Computed values

Ga5InSe4S2 (space group Cm) | LDA (remark: doubtful: it includes the strain energy of another functional's geometry) | formation energy from the elements -0.60 eV per atom
Sn4Cu3Au (space group P2/m), Bi-for-Sn substitution (Bi_Sn) (next to 2 Au and 4 Cu), 1 out of 16 | GGA-PBE | DOS near E_F (about ±0.4 eV) 0.367 states/eV per atom
HfNBr, S-for-Br substitution (S_Br) in a sheet, 1 out of 8 | GGA-PBEsol (remark: doubtful) | electron work function 6.05 eV
ordered W0.5Mo0.5Te2 (space group P-6m2), Ta-for-Mo substitution (Ta_Mo), 1 out of 4 | SCAN (remark: doubtful: it includes the strain energy of another functional's geometry) | substitution energy E_sub 0.05 eV
ordered In0.25Ga0.75Sb (space group P-43m), neutral vacancy on the Sb sublattice (V_Sb), vs. pure elements, 32 atoms/cell | GGA-PBE (remark: doubtful) | formation enthalpy 2.23 eV
Mg3Cd3SSe5 (space group P3m1), P-for-Se substitution (P_Se) (site 2 of 5), 1 out of 20 | GGA-PBE | substitution energy E_sub 1.99 eV
ordered Sn0.2Si0.3Ge0.5 (space group Cm) | GGA-PBE | cell length a 13.64 Å | unit-cell parameter b 4.128 Å | c 10.11 Å
ordered Ge0.75Si0.25O2 (space group C2), Al-for-Ge substitution (Al_Ge) (site 2 of 2), 1 out of 6 | r²SCAN | net spin magnetic moment per cell 1 μB | largest local magnetic moment (spin contribution) 0.208 μB
ordered Sn0.5Si0.5O2 (space group Cmmm), (010) surface plane, 12.9 Å thick | LAK (remark: doubtful: it includes the strain energy of another functional's geometry) | surface energy 1.42 J/m2
NbC (space group I4/mmm), Ta-for-Nb substitution (Ta_Nb), 1-in-16 doping, with +0.75% equibiaxial strain parallel to (001) | LDA | DOS near E_F (about ±0.4 eV) 0.375 states/eV per atom
Ga2SeS (space group C2/m), sheet, 2 layers | LDA | computed energy gap 1.59 eV
Sn2TiGeO8 (space group P-1) | HSEsol | computed energy gap 3.59 eV